{"compound": "GeO2", "space_group": "Pccn", "system": "(001)-plane biaxial strain: +4.5%", "method": "r2SCAN", "mean in-plane stress, positive in tension [GPa]": 6.912}
{"compound": "Au5Sb", "space_group": "R32", "system": "(0001)-plane biaxial strain: +1.6%", "method": "PBEsol", "mean in-plane stress, positive in tension [GPa]": 1.326}
{"compound": "YGaN2", "space_group": "P3m1", "system": "(0001)-plane biaxial strain: +2.4%", "method": "PBE", "mean in-plane stress, positive in tension [GPa]": 3.152}
{"compound": "scheelite HfGeO4", "system": "(001)-plane biaxial strain: +3%", "method": "PBEsol", "mean in-plane stress, positive in tension [GPa]": 13.46}
{"compound": "ordered Sc0.5In0.5N", "space_group": "R-3m", "system": "(0001)-plane biaxial strain: +2.4%, cell clamped out of plane", "method": "PBEsol", "mean in-plane stress, positive in tension [GPa]": 10.68}
{"compound": "ScInGa2O6", "space_group": "R3", "system": "(0001)-plane biaxial strain: +2.4%, cell clamped out of plane", "method": "PBEsol", "mean in-plane stress, positive in tension [GPa]": 10.39}
{"compound": "ordered Ge0.25Si0.75", "space_group": "R3m", "system": "(0001)-plane biaxial strain: -2%", "method": "PBEsol", "mean in-plane stress, positive in tension [GPa]": -4.400}
{"compound": "CoO", "space_group": "R3m", "system": "(0001)-plane biaxial strain: -3%", "method": "PBEsol", "mean in-plane stress, positive in tension [GPa]": -5.932}
{"compound": "Sn5SiGe6", "space_group": "P3m1", "system": "(11-20)-plane biaxial strain: +2%", "method": "PBEsol", "mean in-plane stress, positive in tension [GPa]": 2.140}
{"compound": "Cu6In3Al2GaO12", "space_group": "P-31m", "system": "(0001)-plane biaxial strain: +2%", "method": "PBE", "remark": "doubtful", "mean in-plane stress, positive in tension [GPa]": 3.975}
{"compound": "tetragonal HfO2", "system": "(001)-plane biaxial strain: -3.6%", "method": "PBEsol", "mean in-plane stress, positive in tension [GPa]": -24.46}
{"compound": "ordered K0.5Na1.5Ga3", "space_group": "I4mm", "system": "(001)-plane biaxial strain: +1.5%", "method": "LDA", "mean in-plane stress, positive in tension [GPa]": 1.461}